Simulation summary

Within HSE06 with spin–orbit coupling, In₀.₅Ga₀.₅As/InAs₀.₅₆₂₅P₀.₄₃₇₅ grown on InP(001) is found to have a barrier height for electrons going from the first layer to the second layer of 0.0284 eV, a barrier height for holes going from the first layer to the second layer of 0.0865 eV, a calculated band gap of the first layer of 0.652 eV and a calculated band gap of the second layer of 0.767 eV. In₀.₁₂₅Ga₀.₈₇₅As₀.₁₂₅Sb₀.₈₇₅/In₀.₄₃₇₅Al₀.₅₆₂₅Sb grown on GaSb(001) was studied in HSE06 with spin–orbit coupling, where its barrier height for electrons going from the first layer to the second layer equals 0.641 eV, its barrier height for holes going from the first layer to the second layer equals 0.0928 eV, its calculated band gap of the first layer equals 0.404 eV and its calculated band gap of the second layer equals 1.14 eV. In0.125Ga0.875As0.125Sb0.875/AlSb on GaSb(001) was studied in HSE06 with spin–orbit coupling, where its barrier height for electrons going from the first layer to the second layer equals 0.637 eV, its barrier height for holes going from the first layer to the second layer equals 0.416 eV, its calculated band gap of the first layer equals 0.404 eV and its calculated band gap of the second layer equals 1.46 eV. GaSb/In₀.₁₈₇₅Al₀.₈₁₂₅As grown on In₀.₅₃₅Al₀.₄₆₅As(001) was studied in HSE06 with spin–orbit coupling, where its barrier height for electrons going from the first layer to the second layer equals -0.143 eV, its barrier height for holes going from the first layer to the second layer equals 1.24 eV, its calculated band gap of the first layer equals 0.650 eV and its calculated band gap of the second layer equals 1.74 eV. In₀.₄₃₇₅Ga₀.₅₆₂₅As₀.₉₃₇₅Sb₀.₀₆₂₅/AlAs₀.₁₂₅Sb₀.₈₇₅ grown on InP(001) was studied in HSE06 with spin–orbit coupling, where its barrier height for electrons going from the first layer to the second layer equals 0.895 eV, its barrier height for holes going from the first layer to the second layer equals -0.258 eV, its calculated band gap of the first layer equals 0.539 eV and its calculated band gap of the second layer equals 1.18 eV. In₀.₁₈₇₅Ga₀.₈₁₂₅As₀.₅₆₂₅P₀.₄₃₇₅/In₀.₁₈₇₅Al₀.₈₁₂₅P grown on GaAs(001) was studied in HSE06 with spin–orbit coupling, where its barrier height for electrons going from the first layer to the second layer equals -0.182 eV, its barrier height for holes going from the first layer to the second layer equals 0.698 eV, its calculated band gap of the first layer equals 1.52 eV and its calculated band gap of the second layer equals 2.04 eV. Within HSE06 with spin–orbit coupling, InAs₀.₃₁₂₅P₀.₆₈₇₅/In₀.₉₃₇₅Ga₀.₀₆₂₅P grown on InP(001) is found to have a barrier height for electrons going from the first layer to the second layer of 0.148 eV, a barrier height for holes going from the first layer to the second layer of 0.197 eV, a calculated band gap of the first layer of 1.02 eV and a calculated band gap of the second layer of 1.36 eV. β-Al₀.₅In₀.₂₅Ga₁.₂₅O₃/β-Al₁.₅Ga₀.₅O₃ grown on β-Al₀.₂₅Ga₁.₇₅O₃(010) was studied in a dielectric-dependent hybrid with spin–orbit coupling, where its barrier height for electrons going from the first layer to the second layer equals 1.27 eV, its calculated band gap of the first layer equals 5.19 eV and its calculated band gap of the second layer equals 6.71 eV. Al0.125Ga0.875As/AlP on AlP(001) was studied in HSE06 with spin–orbit coupling, where its barrier height for electrons going from the first layer to the second layer equals -0.580 eV, its barrier height for holes going from the first layer to the second layer equals 1.25 eV, its calculated band gap of the first layer equals 1.58 eV and its calculated band gap of the second layer equals 2.25 eV. InAs/In0.8125Al0.1875As0.9375P0.0625 on InP(001) was studied in HSE06 with spin–orbit coupling, where its barrier height for electrons going from the first layer to the second layer equals 0.294 eV, its barrier height for holes going from the first layer to the second layer equals 0.188 eV, its calculated band gap of the first layer equals 0.319 eV and its calculated band gap of the second layer equals 0.801 eV.